## formation of RuCl2(CO)2* and CO* from RuCl2(CO)3* on ruthenium (0001) precovered with NH at an areal density of 7.9 × 10¹⁴ cm⁻², 1.02 nm² cell
rev-vdW-DF2 results
remark: this method missed its lab check on clean surfaces' barriers; the layer rearranges into a higher form than its reference, and a lower one may exist; the barrier may be too high, as the path starts above the reactants' lowest state
activation barrier from the adsorbed reactant: 0.39 eV

## CH3N(CH2)CHCH* → CH3N(CH)CHCH* + H* on Co/Si-terminated CoSi2(110)
optB88-vdW//rev-vdW-DF2 results
remark: the same calculation in rev-vdW-DF2 missed its lab check
activation barrier from the adsorbed reactant: 0.59 eV

## breakdown of CHCHCCHCCH already adsorbed on iridium (100) into CHCCHCCH* and CH*
RPBE//rev-vdW-DF2 results
activation barrier from the adsorbed reactant: 1.08 eV

## reaction Rh(cod)(Cp)* → Rh(cyclo[CH2CH2CHCHCH2CHCHCH])(Cp)* + H* on Rh(211) precovered with 7.9 O per nm², 1.78 nm² cell, cod: 1,5-cyclooctadiene
rev-vdW-DF2 results
remark: this method missed its lab check on clean surfaces' barriers; the surface itself rearranges; the layer rearranges into a higher form than its reference, and a lower one may exist; an adsorbate's ring lies on the surface, and has nearly left its metal; the barrier may be too high, as the path starts above the reactants' lowest state
activation barrier from the adsorbed reactant: 0.92 eV

## SiH4* → SiH3* + H* on Mo(110) precovered with 2.7 N(CH3)2/nm², 1.12 nm² cell
RPBE//rev-vdW-DF2 results
remark: an adsorbed state may be short-lived; it may split as it lands
activation barrier from the adsorbed reactant: 0.02 eV

## AlH(CH3)* → Al(CH3)* + H* on θ-CuAl2(101) (Al/Cu-terminated)
r2SCAN+rVV10//rev-vdW-DF2 results
remark: the same calculation in rev-vdW-DF2 missed its lab check
activation barrier from the adsorbed reactant: 0.19 eV

## CH3C(CH2)NCHCHNC(CH3)CH3* dissociation to CH3C(CH3)NCHCHN* + CH3CCH2* on NiAl(100)-Al
optB88-vdW//rev-vdW-DF2 results
remark: the same calculation in rev-vdW-DF2 missed its lab check; the barrier may be too low, as DFT didn't follow the whole path
activation barrier from the adsorbed reactant: 0.74 eV

## reaction HfH(cyclo[CCHCHCHCH])(NH)* → HfH(NH)* + cyclo[CCHCHCHCH]* on Hf/N-terminated HfN(100)
r2SCAN+rVV10//rev-vdW-DF2 results
remark: the same calculation in rev-vdW-DF2 missed its lab check; a much lower path may exist
activation barrier from the adsorbed reactant: 2.19 eV

## CH3CHCHC* → CH3CCHC* + H* on Al/Ru-terminated RuAl(110)
rev-vdW-DF2 results
remark: this method missed its lab check
activation barrier from the adsorbed reactant: 0.66 eV